free-standing La₂O₃ (0001) thin film of 4 cation layers (hexagonal, P-3m1), 2×2 slab supercell, top and bottom each binding 1 H₂O per 53 Å² cell, (hkl) in the 3.9 × 3.9 × 6.1 Å setting | r2SCAN+rVV10 (remark: not checked against measurements; it may have no barrier to the lower form; only metastable) | average bond length in cation layer 1 from the surface (averaged over both surfaces) 2.429 angstrom | average bond length in cation layer 2 from the surface (averaged over both surfaces) 2.426 angstrom